First-principles data

Formula	System	Method	Remark	Initial-state Zn 1s core-level shift (CLS) from the mean Zn binding energy in the defect-free film [eV]	Zn 1s binding energy shift without final-state effects, relative to the same atom in the absence of the defect [eV]
amorphous InGaZnO4 of low density (5.24 g/cm³)	Zn atom (bonded to 4 O; 3.35 Å from the defect) at interstitial H (charge -1; as a hydroxyl; nearest metals Zn at 2.4 Å, Ga at 2.6 Å, In at 2.6 Å, In at 2.7 Å and Ga at 2.9 Å)	r2SCAN	not checked against measurements; a learned potential made the glass; metals trap two of the electrons, and in HSE06 such forms are almost never as stable as charge +1; without the cell's charged background, about 0.2 eV higher per unit of positive charge; with the core hole its sign may differ	-0.25	0.04